First-principles data

According to HSE06 hybrid DFT, SrPbHf<sub>2</sub>O<sub>6</sub> (strontium lead hafnium oxide) (Cm) has a mean nearest-neighbour (NN) distance of lead for a coordination number of 6 of 2.510 Å and a mean nearest-neighbour (NN) distance of strontium for a coordination number of 6 of 2.505 Å. According to r2SCAN meta-GGA, Sr<sub>2</sub>PbS<sub>3</sub> (strontium lead sulfide) (C2/c) has a mean nearest-neighbour (NN) distance of lead for a coordination number of 6 of 3.020 Å.